- Sn₇Si₅ [#6]: HSE12s calculated widest gap in the density of states around EF 0.543 eV, calculated ε(lowest unoccupied) − ε(highest occupied) 0.543 eV
- Al4TiGeO10 [Amm2], Si substituting for Al (site 2 of 2), 25% Si: DFT (LDA) (remark: doubtful) calculated widest gap in the density of states around EF 3.004 eV
- TlTaF₆ [#225], vanadium at the Ta position, 1-in-4 replacement: DFT-HSE06 (remark: doubtful) calculated widest gap in the density of states around EF 3.144 eV
- lithium niobate-type magnesium metatitanate, Ga at the Ti position (Ga_Ti), 1-in-8 replacement: mBJ calculated widest gap in the density of states around EF 3.566 eV, calculated ε(lowest unoccupied) − ε(highest occupied) 0.000 eV [observed: undoped MgTiO3 (geikielite, R-3): band gap = 3.7 eV]
- Al₂AsSb [#122]: DFT-HSE06 calculated widest gap in the density of states around EF 1.901 eV, calculated ε(lowest unoccupied) − ε(highest occupied) 1.901 eV
- K₂TiAs₂ [#72], In at the Ti position (In_Ti), 1-in-6 replacement: AM05 calculated widest gap in the density of states around EF 0.432 eV, calculated ε(lowest unoccupied) − ε(highest occupied) 0.000 eV
- thortveitite (scandium disilicate) [#12], Ta at the Sc position (Ta_Sc), 1-in-6 replacement: DFT-HSE06 calculated widest gap in the density of states around EF 4.486 eV, calculated ε(lowest unoccupied) − ε(highest occupied) 1.393 eV, M_tot per cell 2 μB, maximum atom-resolved spin moment 1.019 μB
- chalcopyrite cadmium silicon arsenide, Se at the Si position (Se_Si), 1-in-10 replacement: DFT-HSE06 calculated widest gap in the density of states around EF 0.990 eV, calculated ε(lowest unoccupied) − ε(highest occupied) 0.990 eV [observed: undoped CdSiAs2 (chalcopyrite, I-42d): band gap = 1.55 eV (at Γ)]